Computed values

- Zn/Ta co-substituted wurtzite GaN with cation-site fractions of 4.17% Zn and 2.08% Ta, zero external stress, single Ga45Zn2TaN48 SQS cell, concerted ferroelectric switching via layered hexagonal geometry: GGA-PBEsol (remark: not checked against measurements) ferroelectric switching barrier 422.2 meV per formula unit, energy of the switched state referenced to the as-built state, dopants staying on the same sites 0.6 meV per formula unit, Ps along c (ΔP/2) 132.7 μC cm⁻²